First-principles data

When a neutral Y interstitial in Y8CoIn3 in P63mc (24-atom cell, from the pure elements) is calculated with BEEF-vdW (remark: doubtful: it includes the strain energy of another functional's geometry), the formation energy is 3.33 eV. When a neutral Cu vacancy (4-fold site) in La2Cu3Ga4Ge in P-4m2 (40-atom cell, from the pure elements) is calculated with rMS-RPBEl (remark: doubtful: it includes the strain energy of another functional's geometry), the formation energy is 0.80 eV. When a neutral missing Mo atom in trigonal ordered TaW$_{1.5}$Mo$_{0.5}$N$_{3}$ in P3m1, #156 (48-atom cell, from the pure elements) is calculated with DFT-HSE06 (remark: doubtful: it includes the strain energy of another functional's geometry), the formation energy is -0.09 eV. When a neutral missing Sb atom (site 1 of 2) in orthorhombic ordered AlAs$_{0.2}$Sb$_{0.8}$ in Imm2, #44 (50-atom cell, from the pure elements) is calculated with r2SCAN+D3(BJ)-ATM (remark: doubtful: it includes the strain energy of another functional's geometry), the formation energy is 4.00 eV. When neutral O at an interstitial site in cubic BaIr$_{2}$ in P4$_{3}$32, #212 (24-atom cell, Ir-rich) is calculated with MACE-MPA-0 (machine-learned potential), the formation energy is -2.16 eV. We ran DFT-PBEsol on a neutral Fe vacancy in Fe2CoSnN in P4/mmm (30-atom cell, from the pure elements) and found that its formation energy is 0.22 eV. When a neutral Ga interstitial in tetragonal YPd$_{5}$Ga in P4/mmm, #123 (28-atom cell, from the pure elements) is calculated with DFT-PBEsol, the formation energy is -2.25 eV. When a neutral missing Pd atom (next to 4 Mn and 8 Pd) in tetragonal MnPd$_{6}$Al in P4/mmm, #123 (32-atom cell, from the pure elements) is calculated with DFT-r2SCAN, the formation energy is 1.67 eV. When a neutral missing Lu atom (next to 2 S and 4 Se) in cubic ordered LuSe$_{0.75}$S$_{0.25}$ in Pm$\bar{3}$m, #221 (32-atom cell, from the pure elements) is calculated with DFT-HSE06 (remark: doubtful: it includes the strain energy of another functional's geometry), the formation energy is -0.55 eV. When a neutral Se-on-S antisite (site 3 of 3) in Zn8S5Se3 in Pmm2 (32-atom cell, from the pure elements) is calculated with r2SCAN+rVV10+SOC, the formation energy is 0.41 eV. When a neutral Co vacancy in FeCo3Ni3 in P63/m (28-atom cell, from the pure elements) is calculated with MACE-MPA-0 (machine-learned potential), the formation energy is 1.64 eV. When a neutral missing As atom in tetragonal SrBe$_{2}$PAs in I4mm, #107 (25-atom cell, from the pure elements) is calculated with DFT-PBEsol, the formation energy is 2.64 eV. When a neutral Cu interstitial in tetragonal Ca$_{2}$Pt$_{7}$CuP$_{3}$ in I$\bar{4}$m2, #119 (26-atom cell, from the pure elements) is calculated with PET-OMAD-S (machine-learned potential), the formation energy is 0.46 eV. We ran r2SCAN+SOC on a neutral missing Ag atom in orthorhombic AgCu$_{9}$ in Cmmm, #65 (50-atom cell, Cu-rich) (remark: doubtful: it includes the strain energy of another functional's geometry) and found that its formation energy is 1.38 eV. We ran DFT-PBEsol on neutral O at an interstitial site in cubic V$_{3}$P in Pm$\bar{3}$n, #223 (32-atom cell, V-rich) and found that its formation energy is -0.23 eV. We ran rev-vdW-DF2 on a neutral missing N atom (site 6 of 8) in monoclinic ordered In$_{0.5}$Ga$_{0.125}$Al$_{0.375}$N in Cm, #8 (32-atom cell, from the pure elements) (remark: doubtful: it includes the strain energy of another functional's geometry) and found that its formation energy is 1.75 eV. When a neutral missing Cd atom (site 1 of 2) in monoclinic ordered Cd$_{0.4}$Hg$_{0.4}$Zn$_{0.2}$S in Cm, #8 (50-atom cell, from the pure elements) is calculated with optB88-vdW (remark: doubtful: it includes the strain energy of another functional's geometry), the formation energy is 3.19 eV. When a neutral Cu-on-Co antisite in IrCoCu2Al6 in P3m1 (40-atom cell, from the pure elements) is calculated with DFT-HSE06 (remark: doubtful: it includes the strain energy of another functional's geometry), the formation energy is 0.06 eV. We ran DFT-PBEsol on a neutral Mn-on-Ge antisite in Mn6Ge2P in P-62m (27-atom cell, from the pure elements) (remark: doubtful: it relaxed to a cell whose proportions differ from the given one's by over 8%) and found that its formation energy is 1.34 eV. We ran PET-OMat-S (machine-learned potential) on a neutral missing Al atom (site 2 of 6) in rhombohedral Al$_{6}$BP$_{7}$ in R3m, #160 (42-atom cell, from the pure elements) and found that its formation energy is 4.69 eV. We ran DFT (LDA) on a neutral missing C atom (site 2 of 3) in monoclinic ordered Zr$_{0.25}$Ti$_{1.75}$C in Pm, #6 (36-atom cell, from the pure elements) (remark: doubtful: it includes the strain energy of another functional's geometry) and found that its formation energy is 3.15 eV. We ran PET-OMat-S (machine-learned potential) on a neutral missing Se atom in rhombohedral Y$_{8}$GeSe$_{3}$S$_{3}$ in R$\bar{3}$m, #166 (30-atom cell, from the pure elements) and found that its formation energy is 3.86 eV. We ran r2SCAN+rVV10 on a neutral scandium vacancy in monoclinic LaScTl2Se4 in P2/m, no. 10 (32-atom simulation cell, with respect to the elemental phases) (remark: doubtful: the cell, or its vacuum, may be too small for this result) and found that its formation energy is 6.93 eV. When a neutral missing Nb atom in rhombohedral Hf$_{2}$NbMo$_{3}$ in R$\bar{3}$m, #166 (24-atom cell, from the pure elements) is calculated with MS-PBEl (remark: doubtful: it includes the strain energy of another functional's geometry), the formation energy is 3.48 eV.